First-principles data

formula & symmetry & system & functional & remark & electron affinity χ [eV] & lab value \\
\hline
silica (SiO$_2$) & No. 141 & (100) surface plane, 3.5 Å film & PBEsol & - & 3.1 & SiO2 (amorphous): electron affinity 0.9 eV (300 K, approximate) \\
In$_4$Ga$_2$Se$_5$S & - & neutral Ga-on-In antisite (site 2 of 4) in a sheet, 36-atom cell & HSE06@PBE & doubtful & 3.8 & - \\
NaReO4 & I41/a & (001) surface, 5.8 Å film & HSE06@PBE & - & 3.8 & - \\
bismuth antimonide (BiSb) & No. 160 & (11-20) surface plane, 4.5 Å film & PBE & - & 4.3 & - \\
cubic silver(I) oxide & - & (111) surface plane, 5.6 Å film & PBE & - & 4.7 & - \\
SnSSe & No. 156 & free-standing 2D crystal, 5 layers & HSE03 & doubtful & 5.6 & - \\
polar orthorhombic zirconium dioxide & - & (100) surface plane, 7.9 Å film & r2SCAN0 & - & 2.9 & ZrO2 (phase not stated): electron affinity 2.07 eV \\
hafnium titanium sulfide HfTiS$_4$ & No. 15 & free-standing 2D crystal, 1 layer & r²SCAN & - & 5.6 & - \\
InAlPAs & No. 160 & (11-20) surface plane, 8.2 Å film & PBE & - & 3.9 & - \\
InGaS3 & Cm & (010) surface, 3.8 Å film & PBEsol & - & 4.0 & - \\
CdCl2-type cobalt(II) chloride & No. 166 & free-standing 2D crystal, 3 layers & MS2 & - & 5.2 & - \\
Ge$_4$Si & No. 12 & (100) surface plane, 5.8 Å film, hydrogen-capped & HSE06@PBE & - & 3.1 & - \\
Sb$_2$Se$_2$Te & No. 160 & free-standing 2D crystal, 2 layers & LDA & doubtful & 4.5 & - \\
Pb3SSeTe & Imm2 & (010)-oriented surface, slab thickness = 6.3 Å & PBE & - & 3.2 & - \\
Al$_2$GaP$_2$As & No. 156 & (11-20) surface plane, 5.9 Å film & HSE06+D3(BJ) & - & 4.8 & - \\
Mg3SSeTe & Imm2 & (100)-oriented surface, slab thickness = 8.5 Å & r²SCAN & - & 3.1 & - \\
zirconium titanate (ZrTiO$_4$) & No. 12 & (100) surface plane, 10.3 Å film & PBEsol & - & 3.9 & - \\
copper gallium bromide CuGaBr$_4$ & No. 10 & free-standing 2D crystal, 2 layers & PBEsol+D3(BJ) & - & 4.7 & - \\
Sn$_3$GeO$_4$ & No. 107 & free-standing 2D crystal, 1 layer & TPSS & - & 2.6 & - \\
InGaSeTe & - & sheet & PBEsol & doubtful & 4.5 & - \\
strontium calcium germanide SrCaGe & No. 62 & (001) surface plane, 9.2 Å film & PBE & - & 2.4 & - \\
indium aluminum arsenide InAl$_2$As$_3$ & No. 156 & (11-20) surface plane, 8.2 Å film & WC & - & 3.9 & - \\
tin tungstate (SnWO$_4$) & No. 109 & (110) surface plane, 9.5 Å film & r²SCAN & - & 4.2 & - \\
AgTaS3 & Cmcm & (110) surface, 6.5 Å film & r²SCAN & - & 5.0 & - \\
Sb4Se5S & - & sheet & PBE & - & 4.4 & - \\
vacancy-ordered double perovskite cesium tellurium chloride & No. 225 & (111) surface plane, 18.7 Å film & r²SCAN & - & 3.3 & - \\
SnGeSe$_2$ & No. 26 & free-standing 2D crystal, 2 layers & PBE & doubtful & 3.4 & - \\
beta-Ga2O3 & C2/m & (001) surface, 5.7 Å film & PBE & - & 5.5 & Ga2O3 (C2/m): electron affinity 4 eV \\
Ga$_3$PAs$_2$ & No. 44 & (100) surface plane, 5.9 Å film & revPBE+D3(BJ) & - & 4.7 & - \\
indium aluminum oxide InAlO$_3$ & No. 12 & (100) surface plane, 19.2 Å film & PBE & - & 4.2 & - \\
rock salt lithium bromide & No. 225 & (001) surface plane, 16.2 Å film & LDA & - & 1.8 & - \\
KTiPBr & R3m & (11-20) surface, 3.8 Å film & LDA & - & 3.1 & - \\